First-principles data

Task: estimate the rev-vdW-DF2 result for the reaction Ni(acac)2* → Ni(acac)* + acac* on Ni/Si-terminated NiSi(010) (axes b < a < c) (acac: acetylacetonate) (remark: the surface itself rearranges; the barrier may be far too high, as the path may not begin at the reactant's lowest pose).
Answer: TS Ni···O distance (bond cleavage) 2.62 Å, ν‡ (magnitude of the imaginary frequency, fixed slab) 17 cm-1, total net Bader charge of the adsorbed species in the TS geometry -1.48 e and ΔE_ZPE‡ for the forward reaction 0.01 eV